Calculated properties

Q: What does LDA give for neutral V_S (site 3 of 3) in Sn4S3Se4Te [Pm] (vs. pure elements, 24 atoms/cell)?
A: The formation energy is 1.75 eV.

Q: What does SevenNet-l3i5 (machine-learned potential) give for Ga2CoMg [P2_1/c]?
A: The formation energy is -0.29 eV/atom.

Q: What does LAK give for a cubic BAs(1 1 0) slab (film 22.0 angstroms in thickness) (remark: doubtful: it includes the strain energy of another functional's geometry)?
A: The surface energy is 1.62 J/m2.

Task: estimate the PBEsol result for Zn5S2SeTe2 [Cm] (remark: without LO-TO splitting).
Answer: highest zone-center phonon 308 cm-1